Calculated properties

Task: estimate the r2SCAN+rVV10 result for the potassium magnesium bromide K6MgBr8 [Fm-3m, cubic].
Answer: electron DOS effective mass 0.42 m_0, 300 K effective density of conduction-band states N_C 6.8e+18 cm⁻³, energy separation to the next conduction band 1.59 eV, hole effective mass m_h* 10 m_0, m_h* (DOS) 20 m_0 and N_v at 300 K 2.3e+21 cm⁻³

Task: estimate the r2SCAN+rVV10 result for CaPu2Br6 [C2/m].
Answer: electric field gradient (EFG) V_zz at calcium nuclei 1.26 ×10²¹ V/m², η_Q(Ca) 0.66, absolute value of eQV_zz/h at the calcium nucleus 1.24 MHz and highest Ca NQR frequency 0.254 MHz

Task: estimate the r2SCAN result for Sc6C2SeS3 [C2/m].
Answer: density of states at the Fermi level 0.33 per eV per atom

Task: estimate the r2SCAN result for the Ir-Pt compound IrPt2 [P-3m1, trigonal].
Answer: perceptual lightness L* 90, CIELAB red-green coordinate a* 1, b* value 2 and chroma (C*_ab) 2